First-principles data

α-cristobalite SiO2(101) with 4.9 single silanols per nm², reaction O-H* + InMe2(dmp) → O-InMe(dmp)* + CH4 (first ligand exchange; dmp = 3-dimethylaminopropyl), 1.63 nm² cell by transition-state theory on rev-vdW-DF2//r2SCAN+rVV10 (remark: r2SCAN+rVV10 missed its lab check on barriers) => log10(k/s⁻¹) from the adsorbed state at 100 °C 7.3, log10(k/s⁻¹) from the adsorbed state at 200 °C 8.5, log10(k/s⁻¹) from the adsorbed state at 300 °C 9.4, log10(k/s⁻¹) from the adsorbed state at 400 °C 10.0